First-principles data

When Y2TaGeC2 (P63/mmc) is calculated with r2SCAN meta-GGA, the modulus of rigidity is 95 GPa and the modulus of elasticity in tension is 233 GPa.